First-principles data

Within HSE06-D3(BJ)//r²SCAN+rVV10, the reaction Ru(dmbd)(CO)3 → Ru(dmbd)(CO)2* + CO (Ru(dmbd)(CO)3 = tricarbonyl(2,3-dimethylbutadiene)ruthenium) on a-HfO2 (6.7 OH/nm²) (supercell area of 1.19 nm²) (remark: not checked against measurements; one patch of a glass that a learned potential made) is found to have a reaction energy (from the separated reactants to the separated products, with the surface annealed) of 0.15 eV.
Within transition-state theory on r²SCAN+rVV10, the reaction Ru(tmm)(CO)3 → Ru(tmm)(CO)2* + CO (Ru(tmm)(CO)3 = tricarbonyl(trimethylenemethane)ruthenium) at a full inhibitor layer of phenol (bound by phenol → C6H5O* + H*; 1.7 per nm²), less one molecule per cell, on amorphous Si3N4 surface with 4.3 NH2 nm⁻² and 4.3 NH nm⁻² (supercell area 1.16 nm², p_gas = 10 Pa) (remark: not checked against measurements; its edge-sharing tetrahedra may be unusually reactive; one patch of a glass that a learned potential made; the slab has a lower form; with estimated vibrations) is found to have a Arrhenius activation energy of desorption of the gaseous product (250 °C) of 0.16 eV, a log10 of the prefactor of desorption of the gaseous product in s⁻¹ (250 °C) of 14.2 and a log10 of the rate constant of desorption of the gaseous product in s⁻¹ (250 °C) of 12.7.
Within r²SCAN+rVV10, the reaction MoF6 → MoF5* + F* at a full inhibitor layer of pyridine (bound by pyridine → C5H4N* + ½ H2; 4.6 per nm²) on clean Mo(110) (supercell area of 1.54 nm²) (remark: not checked against measurements; from a constrained structure, not a true saddle; the top may be a constrained point on the way into the layer) is found to have a transition-state energy (relative to the separated reactants) of -1.14 eV and a shift of the transition-state energy by the inhibitor (inhibited less uninhibited surface, each at its best site) of 2.24 eV.
The reaction C5H7N2* + H2 → IMe + H* at a full inhibitor layer of 1,3-dimethylimidazol-2-ylidene (bound by IMe → C5H7N2* + ½ H2; 3.4 per nm²) on bare TiN(100) surface (supercell area 1.78 nm², p_gas = 10 Pa) was studied in transition-state theory on r²SCAN+rVV10 (remark: this method missed its lab check on layers' densities and losses; a higher saddle may lie on the way), where its Arrhenius activation energy of the reaction from the adsorbed state (250 °C) equals 0.88 eV, its log10 of the prefactor of the reaction from the adsorbed state in s⁻¹ (250 °C) equals 10.3, its log10 of the rate constant of the reaction from the adsorbed state in s⁻¹ (250 °C) equals 1.8, its log10 of the reverse rate constant in s⁻¹ (250 °C) equals 7.0 and its log10 of the reaction probability per collision (250 °C) equals -15.0.
Within transition-state theory on r²SCAN+rVV10, HfCl4 adsorbed on a full inhibitor layer of benzenethiol (bound by PhSH → C6H5S* + ½ H2; 1.9 per nm²) on bare Ru(0001) (1.57 nm² cell) (remark: not checked against measurements; with estimated vibrations) is found to have a log10 of the prefactor of molecular desorption in s⁻¹ (250 °C) of 17.6.
The reaction C8H18O3P* + H2 → OctPO3H2 + H* at a full inhibitor layer of octylphosphonic acid (bound by OctPO3H2 → PC8H18O3* + ½ H2; 5.4 per nm²) on clean Cu(111) (supercell area of 1.48 nm²) was studied in r²SCAN+rVV10 (remark: this method missed its lab check on layers' densities and losses; other bonds change too), where its reaction energy (from the separated reactants to the separated products) equals 1.65 eV and its desorption energy of the gaseous product equals 1.27 eV.
The reaction O-[C10H23Si]* + Ru(EtCp)2 → O-Ru(EtCp)* + [C10H23Si]EtCp (Ru(EtCp)2 = bis(ethylcyclopentadienyl)ruthenium) at a full inhibitor layer of (dimethylamino)dimethyl(octyl)silane (bound by SiMe2(nOct)(NMe2) + H* → SiC10H23* + C2H7N; 2.8 per nm²), less one molecule per cell, on a-SiO2 (4.1 OH/nm²) (supercell area of 1.45 nm²) was studied in HSE06-D3(BJ)//r²SCAN+rVV10 (remark: not checked against measurements; from a constrained structure, not a true saddle; one patch of a glass that a learned potential made; the reference layer relaxed to a lower form; the slab has a lower form), where its transition-state energy (relative to the separated reactants) equals 4.93 eV and its activation barrier (from the adsorbed state) equals 5.82 eV.
Within r²SCAN+rVV10, the reaction MoCl5 → MoCl4* + Cl* at a full inhibitor layer of bis(dimethylamino)dimethylsilane (bound by SiMe2(NMe2)2 → SiC4H12N* + C2H6N*; 1.3 per nm²) on bare cubic TaN(100), distorted (supercell area of 1.54 nm²) (remark: not checked against measurements; its electronic state is in doubt; the ideal slab's distortion is peculiar to this cell) is found to have a transition-state energy (relative to the separated reactants) of -4.85 eV, an activation barrier (from the adsorbed state) of 1.29 eV, a shift of the transition-state energy by the inhibitor (inhibited less uninhibited surface, each at its best site) of 2.54 eV and a reaction energy (from the separated reactants to the adsorbed products) of -5.63 eV.
Within transition-state theory on rev-vdW-DF2//r²SCAN+rVV10, HfCl4 adsorbed on a full inhibitor layer of pyridine (bound by pyridine → C5H4N* + ½ H2; 4.2 per nm²), less one molecule per cell, on clean Pt(111) (supercell area 1.67 nm², p_gas = 10 Pa) (remark: not checked against measurements; it binds more strongly between the inhibitors; rates may be too high at low temperature; with estimated vibrations) is found to have a log10 of the equilibrium fractional coverage by the intact molecule, ignoring reactions (250 °C) of -7.0.
The reaction WF6 → WF5* + F* at a full inhibitor layer of aniline (bound by aniline → C6H6N* + ½ H2; 2.7 per nm²) on clean W(110) (supercell area of 1.48 nm²) was studied in rev-vdW-DF2//r²SCAN+rVV10 (remark: not checked against measurements; the inhibitors move aside, over an unknown barrier), where its reaction energy (from the separated reactants to the adsorbed products) equals -0.69 eV.
Dicarbonyl(cyclopentadienyl)cobalt adsorbed on a full inhibitor layer of (dimethylamino)trimethylsilane (bound by SiMe3(NMe2) → SiC5H14N* + ½ H2; 2.0 per nm²), less one molecule per cell, on bare Co(0001) (1.47 nm² cell, gas at 10 Pa) was studied in transition-state theory on rev-vdW-DF2//r²SCAN+rVV10 (remark: not checked against measurements; with estimated vibrations), where its log10 of the equilibrium fractional coverage by the intact molecule, ignoring reactions (250 °C) equals 0.0.
Tetrakis(tert-butoxo)hafnium adsorbed on 4H-SiC(0001), with one H on each top Si atom (1.56 nm² cell) was studied in rev-vdW-DF2//r²SCAN+rVV10 (remark: not checked against measurements; on the hexagonally stacked one of this polytype's two terraces), where its molecular adsorption energy (negative if bound) equals -0.66 eV.
Within optB88-vdW//r²SCAN+rVV10, the reaction O-H* + Ru(C6H6)(chd) → O-Ru(chd)(C6H6·H)* (Ru(C6H6)(chd) = (benzene)(1,3-cyclohexadiene)ruthenium) on hydroxylated m-ZrO2(-111) with 4.5 bridging OH/nm² (supercell area of 1.33 nm²) (remark: r2SCAN+rVV10 missed its lab check on barriers; a higher saddle may lie on the way; a lower path may exist) is found to have an activation barrier (from the adsorbed state) of 2.09 eV and a transition-state energy (relative to the separated reactants) of 1.07 eV.
Within transition-state theory on optB88-vdW//r²SCAN+rVV10, the reaction [C4H9S]* + Hf(NMe2)4 → NMe2* + [C4H9S]Hf(NMe2)3 (Hf(NMe2)4 = tetrakis(dimethylamido)hafnium) at a full inhibitor layer of butanethiol (bound by BuSH → C4H9S* + ½ H2; 6.5 per nm²) on bare NiAl(110) surface (supercell area 0.92 nm², p_gas = 10 Pa) (remark: not checked against measurements; a by-product's leaving isn't counted; a higher saddle may lie on the way; a surface atom is drawn up, over an unknown barrier; an inhibitor lifts off the surface, over an unknown barrier; crowded by its periodic images; from a constrained structure, not a true saddle; includes a rearrangement of the surface; the products lie above the transition state; the separated products may be too high; the top may be a constrained point on the way into the layer; with estimated vibrations) is found to have a log10 of the net rate per site in s⁻¹, ignoring competing reactions (150 °C) of -23.6, a log10 of the net rate per site in s⁻¹, ignoring competing reactions (250 °C) of -18.5 and a log10 of the net rate per site in s⁻¹, ignoring competing reactions (350 °C) of -15.1.